[HSEsol] D022 NbAl3 in I4/mmm, As substituting for Nb, 1 in 9: near-Fermi-level density of states (DOS, window half-width ≈ 0.4 eV) = 0.146 states/eV per atom